{"formula": "O⁻ production by DEA to gas-phase GeO(OH) with Ge(OH) as the neutral fragment", "xc": "CCSD(T)//ωB97X-D3(BJ)", "remark": "not checked against measurements", "0 K thermochemical threshold energy [eV]": 2.73}
{"formula": "bare W(110) surface", "case": "reaction [C5H14NSi]* + Ta(NtBu)(NMe2)3 → NMe2* + [C5H14NSi]Ta(NtBu)(NMe2)2* (Ta(NtBu)(NMe2)3 = (tert-butylimido)tris(dimethylamido)tantalum) at a full inhibitor layer of (dimethylamino)trimethylsilane (bound by SiMe3(NMe2) → SiC5H14N* + ½ H2; 2.0 per nm²), 1.48 nm² surface unit cell, gas-phase pressure of 10 Pa", "xc": "transition-state theory on optB88-vdW//r2SCAN+rVV10", "remark": "not checked against measurements; from a constrained structure, not a true saddle; with estimated vibrations", "log10[k(250 °C)/s⁻¹] for the adsorbed precursor state reacting": -16.8}
{"formula": "free-standing (011) slab of polar orthorhombic (Pca21) Hf0.5Zr0.5O2 with 6 cation layers", "case": "adsorbate-free, polar along c, Hf and Zr ordered in alternate layers", "xc": "r2SCAN+rVV10", "remark": "not checked against measurements; it may have no barrier to the lower form; only metastable", "vacuum-level shift on going from the negatively to the positively polarised face [eV]": -0.68}
{"formula": "wurtzite GaN", "sg": "P63mc", "case": "Ni on Ga's site, charge 0, spin 3/2, about C3v symmetry, nucleus: Ga with 4 N at 1.95 Å, 5.51 Å from the atom with the most spin, mean of 3 alike", "xc": "PBEsol on HSE06 geometries", "CQ(⁶⁹Ga) [MHz]": 1.86, "integrated spin magnetization in the atom's Voronoi volume [electrons]": 0.000}
{"formula": "Pd2Al3", "sg": "P-3m1, No. 164", "case": "stoichiometric compound", "xc": "RPBE + transition-state theory with r2SCAN vibrations", "remark": "the same calculation in r2SCAN missed its lab check on diffusion in compounds; a lower path may exist", "Arrhenius activation energy of the c-axis mass-transport diffusion coefficient of complete formula units (not a tracer coefficient) at 300 °C [eV]": 3.02, "lg(D∥c/(cm²/s)) for net, non-tracer transport of complete formula units, T = 100 °C": -40.2, "lg(D∥c/(cm²/s)) for net, non-tracer transport of complete formula units, T = 300 °C": -26.0, "lg(D∥c/(cm²/s)) for net, non-tracer transport of complete formula units, T = 400 °C": -22.0}
{"formula": "NH3* on Ir(111)", "xc": "rev-vdW-DF2", "minimum bond length from adsorbed-species nitrogen to surface iridium [Å]": 2.15, "longest N–H bond in the adsorbed species [Å]": 1.03}
{"formula": "H/Si(110) surface, H-covered everywhere but the reaction site", "case": "reaction Si3H8(g) → Si2H5* + SiH3* (dissociative adsorption) at two top atoms that surface each other across a trough (bare Si and bare Si), A = 1.25 nm² per surface cell", "xc": "transition-state theory on HSE06-D3(BJ)//r2SCAN+rVV10", "remark": "r2SCAN+rVV10 missed its lab check on barriers", "log10 of the rate constant in s⁻¹ from the adsorbed state at 400 °C": 9.2, "log10 of the rate constant in s⁻¹ from the adsorbed state at 600 °C": 10.1, "log10 of the rate constant in s⁻¹ from the adsorbed state at 800 °C": 10.6, "log10 of the rate constant in s⁻¹ from the adsorbed state at 1000 °C": 11.0}
{"formula": "non-crystalline InGaZnO4 formed by cooling at 270 kelvin per picosecond", "case": "O atom (bonded to 2 In, 1 Ga and 1 Zn; 2.97 Å from the defect) at an O vacancy holding one H (charge +1; as H on metal; the missing O was bonded to 2 In and 2 Zn; nearest metals Zn at 2.0 Å, Zn at 2.0 Å, In at 2.1 Å, Zn at 3.2 Å and Ga at 3.3 Å)", "xc": "DFT (r2SCAN)", "remark": "not checked against measurements; a learned potential made the glass; includes a lasting rearrangement of the glass; without the cell's charged background, about 0.2 eV higher per unit of positive charge; with the core hole its sign may differ", "initial-state O 1s core-level binding energy shift relative to the O average in the defect-free film [eV]": 0.64, "initial-state ΔBE(O 1s) vs. the same atom without the defect [eV]": 0.01}
{"formula": "TiAl3", "sg": "I4/mmm", "case": "dissolved W, rich limits set by the pure elements or spontaneous vacancies, ignoring other compounds", "xc": "PBEsol on r2SCAN geometries", "remark": "the same calculation in r2SCAN missed its lab check; this route is in doubt", "equilibrium Ea for Al-vacancy-assisted diffusion from the ground-state site, Ti-rich [eV]": 2.82, "equilibrium activation energy for diffusion by the Al vacancy mechanism, relative to its most stable site (Al-rich limit) [eV]": 5.51}
{"formula": "methyl-functionalized amorphous SiO2 (model of SiOCH) with 2.8 Si-CH3/nm² and 1.4 OH/nm²", "case": "H2 adsorbed on a full inhibitor layer of hexafluoroacetylacetone (enol) (bound by Hhfac + OH* → C5HO2F6* + H2O; 0.7 per nm²), 1.45 nm² surface unit cell, gas-phase pressure of 10 Pa", "xc": "transition-state theory on r2SCAN+rVV10", "remark": "this method missed its lab check on layers' densities and losses; one patch of a glass that a learned potential made; the slab may have a lower form", "log10 θeq of the intact molecule at 250 °C, neglecting reactions": -7.4}
{"formula": "reaction Ti(N(CH3)2)Cl2* → Ti(N(CH3)2)Cl* + Cl* on Si-terminated C54-TiSi2(111)", "xc": "r2SCAN+rVV10//rev-vdW-DF2", "remark": "this method puts whole depositions too far uphill", "reaction energy relative to isolated adsorbed species, without coadsorbate interactions [eV]": 0.30}
{"formula": "m-hafnium oxide", "case": "native O interstitial, charge +1, spin 1/2, about C1 symmetry, nucleus: Hf with 8 O at 2.08 to 2.28 Å, 2.17 Å from the atom with the most spin", "xc": "hybrid DFT (HSE06)", "remark": "the isotropic part lacks core polarization", "isotropic component of the ¹⁷⁷Hf hyperfine tensor [MHz]": -16.7, "dipolar ¹⁷⁷Hf hyperfine coupling constant T (A∥ = a_iso + 2T) [MHz]": -0.45}
{"formula": "gas-phase ion-pair formation e⁻ + GeMe2(iPr) → GeMe(iPr)⁺ + CH3⁻ + e⁻", "xc": "B2GP-PLYP-D3(BJ)//ωB97X-D3(BJ)", "remark": "not checked against measurements", "0 K thermochemical threshold energy [eV]": 9.63}
{"formula": "F⁻ + BrF4⁺ ion-pair channel of gas-phase BrF5 under electron impact", "xc": "r2SCAN-D4//ωB97X-D3(BJ)", "remark": "not checked against measurements", "0 K thermochemical threshold energy [eV]": 10.08}
{"formula": "Fe + Hf system (two neutral atoms in free space)", "case": "lowest state identified, atoms colliding head-on, vs. initial relative kinetic energy", "xc": "scalar-relativistic ωB97M-V", "remark": "not checked against measurements; lacks spin-orbit coupling, which matters here", "classical turning point at 1 eV [Å]": 1.685, "classical turning point at 3 eV [Å]": 1.571, "classical turning point at 10 eV [Å]": 1.417, "classical turning point at 30 eV [Å]": 1.246, "classical turning point at 100 eV [Å]": 1.032}
{"formula": "decomposition of chemisorbed or physisorbed CH3C to surface-bound CH2C and H on Al/Sc-terminated Al3Sc(111)", "xc": "r2SCAN+rVV10//rev-vdW-DF2", "remark": "the same calculation in rev-vdW-DF2 missed its lab check", "intrinsic activation energy of the surface step, from the adsorbed reactant [eV]": 0.68}
{"formula": "chlorine-terminated Si(001)-2×1 surface", "case": "reaction SiCl2(g) + Cl* → SiCl3* (insertion in a surface bond) at a surface Ge atom next to Ge, A = 2.36 nm² per surface cell", "xc": "RPBE//r2SCAN+rVV10", "remark": "not checked against measurements", "E_ads of the unreacted molecule (negative = bound) [eV]": 0.15, "energy of the product relative to the separated reactants [eV]": -0.64}
{"formula": "baddeleyite (zirconia)", "case": "complex of N incorporated on the O sublattice and the H interstitial, charge -1, spin 1/2, on the O site with 3 Zr at a mean 2.09 Å, about C1 symmetry, nucleus: Zr with 6 O at 2.13 to 2.28 Å, 1 N at 2.17 Å and 1 H at 2.41 Å, with the most spin", "xc": "r2SCAN on HSE06 geometries", "remark": "not checked against measurements; this charge is never the stable one", "quadrupole interaction constant eQV_zz/h for zirconium-91 [MHz]": 21.3}
{"formula": "the gas-phase reaction TiMe → Ti + Me", "xc": "r2SCAN-D4//PBE0-D3(BJ)", "remark": "a ground state's spin is unsure", "bond dissociation enthalpy at 298 K [kJ mol⁻¹]": 265.0}
{"formula": "BCl3 adsorbate on a distorted, bare cubic TaN(100) slab", "case": "molecularly adsorbed at 0.65 per nm²", "xc": "vdW-DF2", "remark": "the same calculation in r2SCAN+rVV10 missed its lab check; distant slab atoms move, so it may depend on the cell's size; the thin slab distorts; the surface is metastable, as it has a lower form; a bond of the surface opens", "E_ads (negative for stable adsorption) [eV]": -2.32}
{"formula": "W(110) (clean) vs. a-SiO2 (4.1 OH nm⁻²)", "case": "initial uptake of tetrakis(dimethylamido)titanium with no inhibitor, precursor partial pressure 10 Pa", "xc": "transition-state theory on optB88-vdW//r2SCAN+rVV10 (no better than guessing on published processes)", "remark": "r2SCAN+rVV10 missed its lab check on sticking probabilities; first steps on ideal surfaces, not a film's selectivity; one patch of a glass that a learned potential made; the slab has a lower form; this approach missed its lab check on selectivity; uptake on SiO2 may be too high; uptake on W(110) may be too high", "log10 uptake rate on W(110) minus log10 uptake rate on SiO2 at 150 °C": 0.0, "log10 uptake rate on W(110) minus log10 uptake rate on SiO2 at 250 °C": 0.0, "log10 uptake rate on W(110) minus log10 uptake rate on SiO2 at 350 °C": 0.0}
{"formula": "aqueous reaction of water with the TiO2 model cluster Ti(OH)3-OTi(OH)3 that breaks the Ti–O bond", "case": "model with 3 extra explicit waters, bond hydrolysis in pure water", "xc": "ωB97M-V/SMD//B3LYP-D4", "remark": "this method missed its lab check; includes the metal's uptake of water; the metal may hold too few waters; forms with a further bridge, which can be much lower, were left out", "reactant-complex free energy at 25 °C, referenced to the free reactants [kJ mol⁻¹]": 5.3, "ΔG‡ (Ti–O cleavage, 25 °C, vs. separated reactants) [kJ mol⁻¹]": 46.4, "ΔGPC relative to isolated reactants (T = 25 °C) [kJ mol⁻¹]": 35.3}
{"formula": "hydroxylated α-Al2O3(0001) slab carrying 15.3 bridging OH groups per square nanometer of surface", "case": "C atom (in C2H6AlO; bonded to 3 H and C) of the adsorbed product of the step O-AlEt2* + H2O → O-AlEt(OH)* + C2H6 (earlier: AlEt3 monomer binds at O-H and loses Et as C2H6), adsorption density 0.73 nm⁻²", "xc": "HSE06 ΔSCF on r2SCAN+rVV10 geometries", "remark": "not checked against measurements; the product may have lower forms", "ΔBE(C 1s) vs. C bonded to 3 H and C in AlEt3(g) [eV]": -1.41}
{"formula": "Cu2TiAl", "sg": "Fm-3m", "xc": "r2SCAN + Boltzmann transport with electron-phonon scattering", "remark": "this method missed its lab check on Hall coefficients for a constant mean free path", "ordinary RH (295 K, B → 0) [×10⁻¹⁰ m³/C]": -2.07, "Hall mobility limited by electron-phonon scattering at T = 295 K [cm² V⁻¹ s⁻¹]": 13}
{"formula": "decomposition of chemisorbed or physisorbed CHOH to surface-bound COH and H on Al/Ni-terminated NiAl(110)", "xc": "r2SCAN+rVV10//rev-vdW-DF2", "remark": "not checked against measurements", "reaction energy relative to isolated adsorbed species, without coadsorbate interactions [eV]": -0.10}
{"formula": "the reaction Ru(dmpd)2(g) + 3 H2(g) → Ru(s) + 7 C2H4(g)", "case": "dmpd: 2,4-dimethylpentadienyl", "xc": "rev-vdW-DF2", "remark": "this method missed its lab check, putting depositions too far uphill", "ΔE_elec of reaction [eV]": 2.45, "Gibbs free energy change at 200 °C for gaseous reactants and products each at 1 bar [eV]": -0.46, "Gibbs free energy change at 300 °C for gaseous reactants and products each at 1 bar [eV]": -1.09, "Gibbs free energy change at 400 °C for gaseous reactants and products each at 1 bar [eV]": -1.69}
{"formula": "pristine Mo(110)", "case": "surface Mo atom (bonded to H and 10 Mo, and to B of the adsorbate; 0.1 Å above the adsorbate-free surface's top heavy atom; one of 3 alike) beside reacted B2H6 (split into B2H5 (on Mo) and H (on Mo)), adsorption density 0.89 nm⁻²", "xc": "r2SCAN+rVV10", "remark": "other products may be lower", "length of the Mo–H bond [Å]": 2.02, "d_min(Mo–Mo) [Å]": 2.67, "d_max(Mo–Mo) [Å]": 3.21, "Mo–B bond length to the adsorbate [Å]": 2.44}
{"formula": "the gas-phase ion-pair formation e⁻ + LaCl → La⁺ + Cl⁻ + e⁻", "xc": "PBE0-D3(BJ)//ωB97X-D3(BJ)", "remark": "not checked against measurements; a ground state's spin is unsure; an atom's spin-orbit lowering may be too small", "0 K thermochemical threshold energy [eV]": 7.06}
{"formula": "reaction Co(CH3CH(CH2)CH3)(tmeda)Cl* → Co(tmeda)Cl* + CH3CH(CH2)CH3* on Al/Co-terminated CoAl(110)", "case": "tmeda: tetramethylethylenediamine", "xc": "r2SCAN+rVV10//rev-vdW-DF2", "remark": "the same calculation in rev-vdW-DF2 missed its lab check; a bond is so stretched that an adsorbate may be little more than its pieces; the energy of spin polarization is rev-vdW-DF2's; may be too high, as its change with spin is borrowed; the barrier may be far too high, as the path may not begin at the reactant's lowest pose; the slab's lower magnetic state isn't used", "intrinsic activation energy of the surface step, from the adsorbed reactant [eV]": 0.70}
{"formula": "bare Cu(111) surface", "case": "reaction Zr(NMe2)4 → Zr(NMe2)3* + NMe2* (Zr(NMe2)4 = tetrakis(dimethylamido)zirconium) at a full inhibitor layer of acetic acid (bound by AcOH → C2H3O2* + ½ H2; 6.7 per nm²), less one molecule per cell,, A = 1.48 nm² per cell", "xc": "r2SCAN+rVV10", "remark": "the inhibitors move aside, over an unknown barrier", "atoms-in-molecules (AIM) charge of the reacting Zr atom at the transition state [e]": 2.53, "atoms-in-molecules (AIM) charge of the reacting N atom at the transition state [e]": -1.06}
{"formula": "a-In–Ga–Zn–O with cation ratio In:Ga:Zn = 2:1:2", "case": "O atom (bonded to 3 In and 1 Ga at 2.05 to 2.16 Å), quenched, defect-free, sample ID 4", "xc": "LAK on r2SCAN geometries", "remark": "such values missed their lab check; a learned potential made the glass", "nuclear quadrupole coupling constant C_Q of ¹⁷O [MHz]": -2.58}
{"formula": "silicon dangling bond with two O back-bonds and one Si back-bond near the SiO2/Si(001) interface (model no. 2)", "case": "0.9 Å into the amorphous SiO2 from interface 1, total charge 0, reaction: Si-H + HF → Si-F + H2", "xc": "HSE06 + transition-state theory with a kT/h prefactor", "remark": "one path at one site in one model; not checked against measurements", "zero-point-corrected log10 of the reverse reaction rate in s⁻¹ at 125 °C": -21.8, "zero-point-corrected log10 of the reverse reaction rate in s⁻¹ at 400 °C": -7.4}